When tetragonal Sc₂Ta₅VRu₈ (I4/mmm) is calculated with GGA-PBEsol, the alloy formation enthalpy from the P4/mmm parent compounds ScV₃Ru₄ and ScTa₃Ru₄ is -4.077 meV atom⁻¹, the polycrystalline Poisson's ratio ν (Hill average) is 0.334, the longitudinal wave velocity of the polycrystalline aggregate is 5.347 km/s, the transverse acoustic velocity vT in polycrystalline form is 2.672 km/s and the Debye temperature derived from elastic moduli is 359.9 K. We ran rMS-RPBEl on ScTa2VRu4 (P4/mmm) (remark: doubtful: it includes the strain energy of another functional's geometry) and found that its alloy formation enthalpy from the P4/mmm parent compounds ScV₃Ru₄ and ScTa₃Ru₄ is -32.52 meV atom⁻¹.